LAK gives Sn7Ge in Cm a density of states N(E) averaged over approximately EF ± 0.2 eV of 0.035 states/eV per atom.
DFT (PBE) gives Cd5HgS2Se4 in P3m1 (+2.4% biaxial strain in the (0001) plane) an out-of-plane strain ε⊥ for the (0001) orientation of -1.975 %.
RPBE predicts that TaSi5C6 in P3m1 (+1% biaxial strain in the (0001) plane) has a density of states N(E) averaged over approximately EF ± 0.4 eV of 0.172 states/eV per atom.
DFT (PBEsol) gives Fe3NiSi in P213 (+1.2% biaxial strain in the (001) plane) a crystallographic density Dx of 7.665 g/cm³, a mean nearest-neighbour distance of 2.364 angstrom, a shortest Fe–neighbor distance in the first coordination shell of 2.419 angstrom, a first-shell Fe bond distance (max.) of 2.608 angstrom and an out-of-plane strain ε⊥ for the (001) orientation of -1.077 %.